{"formula": "combined attack of HF(aq) and H3O⁺(aq) that cleaves the Si–N bond in silicon nitride modeled as the cluster Si(NH2)F2-NH2", "case": "associative route in 1 M pre-associated etchant with 3 extra explicit solvent waters", "xc": "r²SCAN-D4/SMD//B3LYP-D4", "remark": "this method missed its lab check; in ωB97M-V/SMD it lies below a neighboring minimum, so is no barrier from that side", "Gibbs free energy of the first transition state (Si-F bond formation and H transfer) relative to the separated reactants at 25 °C [kJ/mol]": 11.2, "Gibbs free energy change from the isolated reactants to the second transition state (hydrogen transfer) at 25 °C [kJ/mol]": -68.5, "free energy of the H-transfer transition state TS4 relative to the isolated reactants at 25 °C [kJ/mol]": -132.9}
{"formula": "aqueous oxidation of the Ge-Si bond of GeH-Si at a corner of a ten-atom cage cut from silicon and capped with H, as on a (111) face, with Si elsewhere (a cluster model of SiGe) by H2O2", "case": "3 extra explicit H2O, [etchant] = 1 M, multistep oxidation pathway", "xc": "ωB97M-V/C-PCM//B3LYP-D4", "remark": "this method missed its lab check; in ωB97M-V/SMD it lies below a neighboring minimum, so is no barrier from that side", "Gibbs free energy of the first transition state (Si-O bond formation and 2 H transfers) relative to the separated reactants at 25 °C [kJ/mol]": 101.5}
{"formula": "aqueous etch step in which HF plus H3O⁺ breaks the Ge-O bond of GeH3-OH", "case": "associative route in 1 M pre-associated etchant with 3 extra explicit solvent waters", "xc": "DLPNO-CCSD(T)/CBS//B3LYP-D4 plus ωB97M-V/SMD solvation", "remark": "this method missed its lab check; in ωB97M-V/SMD it lies below a neighboring minimum, so is no barrier from that side", "Gibbs free energy of the first transition state (Ge-F bond formation and H transfer) relative to the separated reactants at 25 °C [kJ/mol]": 15.6}
{"formula": "the aqueous cleavage of the Ge-Si bond of Ge(SiH3)(OH)2-SiH3 (a cluster model of SiGe) by H3PO4", "case": "3 further explicit waters, etchant at 1 mol/L, direct path with no adduct", "xc": "ωB97M-V/SMD//B3LYP-D4", "remark": "this method missed its lab check; no saddle was found, so a constrained structure stands in for it", "Gibbs free energy of the first transition state (Ge–O formation, Ge–Si cleavage and H transfer) relative to the separated reactants at 25 °C [kJ/mol]": 158.7}